Calculated properties

Calculations on the 121Sb Mössbauer spectrum of La8Sb3PTe4 (R-3m) with r2SCAN+rVV10 yield a δIS (Sb, rel. to InSb) of 1.19 mm/s, an antimony nuclear quadrupole coupling e²Qq of -0.62 mm/s, an EFG Vzz (Sb) of 1.42 ×10²¹ V/m² and an electric field gradient asymmetry η at the antimony nucleus of 0.28.
With r²SCAN, we obtain for the 121Sb Mössbauer spectrum of Sc4SbS2 (Cmcm) a δIS (Sb, rel. to InSb) of 1.70 mm/s, an antimony nuclear quadrupole coupling e²Qq of 5.04 mm/s, an EFG Vzz (Sb) of -11.5 ×10²¹ V/m² and an electric field gradient asymmetry η at the antimony nucleus of 0.76.
With r²SCAN, we obtain for Sb-121 Mossbauer data on tetragonal U₂SbN₂ (I4/mmm) a δIS (Sb, rel. to InSb) of 0.65 mm/s, an antimony nuclear quadrupole coupling e²Qq of 1.02 mm/s, an EFG Vzz (Sb) of -2.34 ×10²¹ V/m² and an electric field gradient asymmetry η at the antimony nucleus of 0.89.
Calculations on Sb-121 Mossbauer data on orthorhombic tungsten nickel antimonide (WNi₆Sb) (Pmm2) with r²SCAN yield a δIS (Sb, rel. to InSb) of 3.91 mm/s, an antimony nuclear quadrupole coupling e²Qq of -0.61 mm/s, an EFG Vzz (Sb) of 1.38 ×10²¹ V/m² and an electric field gradient asymmetry η at the antimony nucleus of 0.95.
With r2SCAN+rVV10, we obtain for Sb-121 Mossbauer data on orthorhombic calcium bismuth antimonide (Ca₃BiSb) (Pmmn) a δIS (Sb, rel. to InSb) of 1.60 mm/s, an antimony nuclear quadrupole coupling e²Qq of 1.74 mm/s, an EFG Vzz (Sb) of -3.97 ×10²¹ V/m² and an electric field gradient asymmetry η at the antimony nucleus of 0.05.
With r²SCAN, we obtain for Sb-121 Mossbauer data on monoclinic ruthenium bismuth antimonide (RuBiSb) (P2₁/c) a δIS (Sb, rel. to InSb) of 0.05 mm/s, an antimony nuclear quadrupole coupling e²Qq of 10.27 mm/s, an EFG Vzz (Sb) of -23.4 ×10²¹ V/m² and an electric field gradient asymmetry η at the antimony nucleus of 0.41.
Calculations on Sb-121 Mossbauer data on trigonal palladium platinum antimonide (PdPtSb₂) (P3̄m1) with r²SCAN yield a δIS (Sb, rel. to InSb) of -0.55 mm/s, an antimony nuclear quadrupole coupling e²Qq of -1.19 mm/s, an EFG Vzz (Sb) of 2.71 ×10²¹ V/m² and an electric field gradient asymmetry η at the antimony nucleus of 0.00.
With r²SCAN, we obtain for Sb-121 Mossbauer data on monoclinic yttrium cobalt antimonide (Y₂CoSb) (P2₁/m) a δIS (Sb, rel. to InSb) of 1.86 mm/s, an antimony nuclear quadrupole coupling e²Qq of -0.88 mm/s, an EFG Vzz (Sb) of 2.00 ×10²¹ V/m² and an electric field gradient asymmetry η at the antimony nucleus of 0.24.
Calculations on Sb-121 Mossbauer data on rhombohedral strontium rhodium antimonide (SrRh₂Sb) (R3̄m) with r²SCAN yield a δIS (Sb, rel. to InSb) of 2.46 mm/s, an antimony nuclear quadrupole coupling e²Qq of -5.45 mm/s, an EFG Vzz (Sb) of 12.4 ×10²¹ V/m² and an electric field gradient asymmetry η at the antimony nucleus of 0.00.
Calculations on Sb-121 Mossbauer data on hexagonal lanthanum palladium antimonide (LaPdSb) (P6₃/mmc) with r2SCAN+rVV10 yield a δIS (Sb, rel. to InSb) of 1.95 mm/s, an antimony nuclear quadrupole coupling e²Qq of 4.26 mm/s, an EFG Vzz (Sb) of -9.71 ×10²¹ V/m² and an electric field gradient asymmetry η at the antimony nucleus of 0.00.
With r²SCAN, we obtain for Sb-121 Mossbauer data on monoclinic LiSbSeS (Cc) a δIS (Sb, rel. to InSb) of -5.02 mm/s, an antimony nuclear quadrupole coupling e²Qq of 10.36 mm/s, an EFG Vzz (Sb) of -23.6 ×10²¹ V/m² and an electric field gradient asymmetry η at the antimony nucleus of 0.13.
Calculations on the 121Sb Mössbauer spectrum of BaPt2Sb2 (C2/m) with r2SCAN+rVV10 yield a δIS (Sb, rel. to InSb) of 0.08 mm/s, an antimony nuclear quadrupole coupling e²Qq of -9.15 mm/s, an EFG Vzz (Sb) of 20.9 ×10²¹ V/m² and an electric field gradient asymmetry η at the antimony nucleus of 0.40.
Calculations on Sb-121 Mossbauer data on trigonal CsRb₂Sb₂Cl₉ (P3̄m1) with r2SCAN+rVV10 yield a δIS (Sb, rel. to InSb) of -9.50 mm/s, an antimony nuclear quadrupole coupling e²Qq of 2.40 mm/s, an EFG Vzz (Sb) of -5.47 ×10²¹ V/m² and an electric field gradient asymmetry η at the antimony nucleus of 0.00.
With r²SCAN, we obtain for Sb-121 Mossbauer data on trigonal Rb₃LuSb₂O₆ (P3̄m1) a δIS (Sb, rel. to InSb) of 0.63 mm/s, an antimony nuclear quadrupole coupling e²Qq of 13.25 mm/s, an EFG Vzz (Sb) of -30.2 ×10²¹ V/m² and an electric field gradient asymmetry η at the antimony nucleus of 0.00.
Calculations on Sb-121 Mossbauer data on hexagonal palladium indium antimonide (Pd₂InSb) (P6̄m2) with r²SCAN yield a δIS (Sb, rel. to InSb) of -0.26 mm/s, an antimony nuclear quadrupole coupling e²Qq of -1.75 mm/s, an EFG Vzz (Sb) of 4.00 ×10²¹ V/m² and an electric field gradient asymmetry η at the antimony nucleus of 0.00.
With r2SCAN+rVV10, we obtain for Sb-121 Mossbauer data on tetragonal strontium palladium silver antimonide (SrPdAgSb₂) (I4̄m2) a δIS (Sb, rel. to InSb) of 0.70 mm/s, an antimony nuclear quadrupole coupling e²Qq of -9.89 mm/s, an EFG Vzz (Sb) of 22.6 ×10²¹ V/m² and an electric field gradient asymmetry η at the antimony nucleus of 0.03.
With r²SCAN, we obtain for Sb-121 Mossbauer data on monoclinic gold tin antimonide (Au₅SnSb₂) (P2₁/m) a δIS (Sb, rel. to InSb) of -1.71 mm/s, an antimony nuclear quadrupole coupling e²Qq of 1.48 mm/s, an EFG Vzz (Sb) of 3.37 ×10²¹ V/m² and an electric field gradient asymmetry η at the antimony nucleus of 0.98.
Calculations on Sb-121 Mossbauer data on trigonal HgVSbCl₆ (P312) with r2SCAN+rVV10 yield a δIS (Sb, rel. to InSb) of -10.25 mm/s, an antimony nuclear quadrupole coupling e²Qq of -1.02 mm/s, an EFG Vzz (Sb) of 2.33 ×10²¹ V/m² and an electric field gradient asymmetry η at the antimony nucleus of 0.00.
Calculations on Sb-121 Mossbauer data on tetragonal RhSbO₄ (I4₁md) with r²SCAN yield a δIS (Sb, rel. to InSb) of 7.06 mm/s, an antimony nuclear quadrupole coupling e²Qq of 3.16 mm/s, an EFG Vzz (Sb) of -7.21 ×10²¹ V/m² and an electric field gradient asymmetry η at the antimony nucleus of 0.42.
Calculations on Sb-121 Mossbauer data on monoclinic Sn₄SbTe₂S (P2/m) with r2SCAN+rVV10 yield a δIS (Sb, rel. to InSb) of -0.58 mm/s, an antimony nuclear quadrupole coupling e²Qq of -2.03 mm/s, an EFG Vzz (Sb) of 4.63 ×10²¹ V/m² and an electric field gradient asymmetry η at the antimony nucleus of 0.43.
Calculations on Sb-121 Mossbauer data on monoclinic La₂CuSbS₆ (P2₁/c) with r²SCAN yield a δIS (Sb, rel. to InSb) of 0.07 mm/s, an antimony nuclear quadrupole coupling e²Qq of -2.83 mm/s, an EFG Vzz (Sb) of 6.46 ×10²¹ V/m² and an electric field gradient asymmetry η at the antimony nucleus of 0.20.
Calculations on Sb-121 Mossbauer data on trigonal YZrSbO₆ (P3̄1c) with r²SCAN yield a δIS (Sb, rel. to InSb) of 8.37 mm/s, an antimony nuclear quadrupole coupling e²Qq of -1.18 mm/s, an EFG Vzz (Sb) of 2.69 ×10²¹ V/m² and an electric field gradient asymmetry η at the antimony nucleus of 0.00.
Calculations on the 121Sb Mössbauer spectrum of Zr2CuSb (P21/m) with r²SCAN yield a δIS (Sb, rel. to InSb) of 2.27 mm/s, an antimony nuclear quadrupole coupling e²Qq of 1.23 mm/s, an EFG Vzz (Sb) of -2.80 ×10²¹ V/m² and an electric field gradient asymmetry η at the antimony nucleus of 0.31.
Calculations on Sb-121 Mossbauer data on trigonal calcium ytterbium antimonide (Ca₂YbSb₂) (P3̄m1) with r2SCAN+rVV10 yield a δIS (Sb, rel. to InSb) of 1.49 mm/s, an antimony nuclear quadrupole coupling e²Qq of -0.60 mm/s, an EFG Vzz (Sb) of 1.36 ×10²¹ V/m² and an electric field gradient asymmetry η at the antimony nucleus of 0.00.